Calculated properties

Crystal  Symmetry  Method  Remark  ΔE_mix vs. Fm-3m TaW₂Al and Fm-3m NbW₂Al [meV atom⁻¹]
Ta2NbW6Al3  Immm  OFR2  doubtful: it includes the strain energy of another functional's geometry  -0.977